- GaN(0001), with OH on three in four of the top Ga atoms and H2O on the rest, 1.05 nm² cell: HSE06-D3(BJ)//r2SCAN+rVV10 (remark: the polar slab has an unscreened field; the slab has a lower form) absolute energy of the slab's highest occupied level (vs. vacuum) -7.20 eV, vacuum-referenced conduction band minimum (CBM) of the slab -3.44 eV
- MIM capacitor stack with an amorphous HfO<sub>2</sub> dielectric and TiN(001) electrodes, heterointerface 1: LAK (remark: one small model of the interface; the same calculation in HSE06 failed its lab check on electron barriers) valence band offset between the electrode Fermi level and the oxide VBM 3.55 eV
- *SiH<sub>4</sub> + *F → *SiH<sub>3</sub> + *HF on Mo(111): rev-vdW-DF2 (remark: this method missed its lab check; the barrier may be far too high, as the path may not begin at the reactant's lowest pose; probably too high; only an estimate, as no saddle converged) transition-state energy relative to the separately adsorbed reactants 0.52 eV
- isolated Zn⁰–I⁰ atom pair, lowest potential curve found, separated-atom asymptote set to zero: scalar-relativistic Hartree-Fock (remark: not checked against measurements) interaction energy ΔE<sub>int</sub> at 1.3 Å 46.26 eV, interaction energy ΔE<sub>int</sub> at 1.4 Å 30.60 eV, interaction energy ΔE<sub>int</sub> at 1.5 Å 20.18 eV, interaction energy ΔE<sub>int</sub> at 1.6 Å 13.12 eV, interaction energy ΔE<sub>int</sub> at 1.8 Å 4.962 eV, interaction energy ΔE<sub>int</sub> at 2 Å 1.156 eV
- amorphous InGaZnO4 (cooled at 270 K/ps), Zn atom (bonded to 4 O at 1.91 to 2.09 Å), defect-free, quenched sample 5: DFT-r2SCAN (remark: such values missed their lab check; a learned potential made the glass) QCC C_Q for Zn-67 24.6 MHz, electric field gradient asymmetry parameter 0.55
- O-site Cl in amorphous In-Zn mixed oxide ([In]:[Zn] = 2:1), at an O site originally bonded to Zn at 1.87 Å, In at 2.04 Å, Zn at 2.05 Å: HSE06 (relaxed in HSE06) (remark: a learned potential made the glass; not checked against measurements; one site in one model) reaction energy for filling the oxygen vacancy with ½Cl<sub>2</sub> (charge state 0 → +1, Fermi level at the CBM, negative if favorable) -1.66 eV, reaction energy for filling the oxygen vacancy with ½Cl<sub>2</sub> (charge state +2 → +1, Fermi level at the CBM, negative if favorable) -2.57 eV
- adsorbed N<sub>2</sub> on the Si-terminated (011) facet of IrSi (axes chosen so that b < a < c): detailed balance with unit sticking on r2SCAN+rVV10//rev-vdW-DF2 (remark: the same calculation in rev-vdW-DF2 missed its lab check on binding energies) log₁₀ of the desorption rate coefficient in s⁻¹ at 200 °C 11.8, log₁₀ of the desorption rate coefficient in s⁻¹ at 300 °C 12.0, log₁₀ of the desorption rate coefficient in s⁻¹ at 400 °C 12.0
- Sn<sub>5</sub>Ir<sub>6</sub>B<sub>2</sub> (space group P-62m), r2SCAN-relaxed structure: LAK + Boltzmann transport with a constant mean free path (remark: not checked against measurements) orbital contribution to the transverse MR ratio (3-axis avg., B·λ = 100 T·nm) 3.6 %, orbital contribution to the transverse MR ratio (3-axis avg., B·λ = 1000 T·nm) 99 %, orbital magnetoresistance with field parallel to current (average of three axes, B times mean free path = 100 T nm) 2.1 %, orbital magnetoresistance with field parallel to current (average of three axes, B times mean free path = 1000 T nm) 33 %